{"compound": "polar orthorhombic (Pca21) Hf0.5Zr0.5O2 with Ti on 6.25% of the cation sites", "system": "clamped to the polar phase's (111) plane at +2% biaxial strain, in its own lowest orientation, one quasi-random Hf15Zr15Ti2O64 cell", "method": "r2SCAN+rVV10", "effective coordination number of O": 3.3, "mean bond length of O [Å]": 2.129}
{"compound": "polar orthorhombic (Pca21) Hf0.5Zr0.5O2 with Al on 6.25% of the cation sites and compensating vacancies on 1.56% of the O sites", "system": "(001) film at -3% biaxial strain, one quasi-random Hf15Zr15Al2O63 cell", "method": "r2SCAN+rVV10", "effective coordination number of O": 3.3, "mean bond length of O [Å]": 2.095}
{"compound": "tetragonal (P42/nmc) Hf0.5Zr0.5O2 with Te on 6.25% of the cation sites", "system": "stress-free, one quasi-random Hf15Zr15Te2O64 cell", "method": "r2SCAN+rVV10", "effective coordination number of O": 3.2, "mean bond length of O [Å]": 2.136}
{"compound": "t-phase Hf0.5Zr0.5O2 (P42/nmc) with 3.12% Ca (cation-site basis) and 1.56% compensating O vacancies (O-site basis)", "system": "clamped to the polar phase's (001) plane at 0% biaxial strain, in its own lowest orientation, one quasi-random Zr16Hf15CaO63 cell", "method": "r2SCAN+rVV10", "effective coordination number of O": 3.2, "mean bond length of O [Å]": 2.142}
{"compound": "monoclinic (P21/c) Hf0.5Zr0.5O2 with Gd on 3.12% of cation sites and F on 1.56% of anion sites", "system": "stress-free, one quasi-random Zr16Hf15GdO63F cell", "method": "r2SCAN+rVV10", "effective coordination number of O": 3.4, "mean bond length of O [Å]": 2.138, "effective coordination number of F": 2.8, "mean bond length of F [Å]": 2.195}
{"compound": "HfO2 in the antipolar Pbca structure, dual-substituted on the cation sublattice with 6.25% In and 6.25% Ta", "system": "stress-free, one quasi-random Hf28In2Ta2O64 cell", "method": "r2SCAN+rVV10", "effective coordination number of O": 3.4, "mean bond length of O [Å]": 2.128}
{"compound": "lanthanum and cerium co-doped monoclinic ZrO2 (P21/c) on 6.25% and 3.12% of cation sites respectively, with 1.56% of O sites vacant for charge compensation", "system": "stress-free, one quasi-random Zr29La2CeO63 cell", "method": "r2SCAN+rVV10", "effective coordination number of O": 3.3, "mean bond length of O [Å]": 2.153}
{"compound": "wurtzite-type AlN doped with zinc on 2.08% of the cation sites and oxygen on 2.08% of the anion sites", "system": "stress-free, one quasi-random Al47ZnN47O cell", "method": "r2SCAN+rVV10", "effective coordination number of O": 3.4, "mean bond length of O [Å]": 1.895}
{"compound": "yttrium and gadolinium co-doped monoclinic ZrO2 (P21/c) on 6.25% and 6.25% of cation sites respectively, with 3.12% of O sites vacant for charge compensation", "system": "stress-free, one quasi-random Zr28Y2Gd2O62 cell", "method": "r2SCAN+rVV10", "effective coordination number of O": 3.4, "mean bond length of O [Å]": 2.149}
{"compound": "wurtzite ZnO co-doped with Li (8.33% of cation sites) and B (8.33% of cation sites)", "system": "stress-free, one quasi-random Zn40Li4B4O48 cell", "method": "r2SCAN+rVV10", "effective coordination number of O": 3.2, "mean bond length of O [Å]": 1.808}
{"compound": "P21/c Hf0.75Zr0.25O2 with 6.25% of the cations replaced by La, charge-balanced by O vacancies at 1.56% site concentration", "system": "stress-free, one quasi-random Hf23Zr7La2O63 cell", "method": "r2SCAN+rVV10", "effective coordination number of O": 3.4, "mean bond length of O [Å]": 2.137}
{"compound": "charge-compensated Zn-doped Hf0.5Zr0.5O2, space group Pbcn (No. 60), 3.12% cation-site doping, 1.56% of O sites vacant", "system": "stress-free, one quasi-random Zr16Hf15ZnO63 cell", "method": "r2SCAN+rVV10", "effective coordination number of O": 2.9, "mean bond length of O [Å]": 2.085}